monoclinic ordered NiGe₀.₅Si₀.₅ (No. 11), (010) facet, 10.1 Å thick layer; PBEsol; computed electronic band gap: 0.00 eV